First-principles data

B4 MgSe, I substitutional on Se, sublattice concentration 1/36
functional: SOGGA
remark: doubtful: it includes the strain energy of another functional's geometry
substitutional energy: 1.88 eV

CaZn4Al2 in I4/mmm, Tl substituting for Al, 1 in 8
functional: optB86b-vdW
electronic density of states near the Fermi level (within about 0.4 eV): 0.380 states/eV per atom